Simulation summary

crystal & space group & system & method & remark & substitution energy [eV] \\
\hline
Ti3Ni4As4 & I-42m & Ge substituting for As (site 2 of 2), 1 in 12 & HSE06 & doubtful: it includes the strain energy of another functional's geometry & 1.29 \\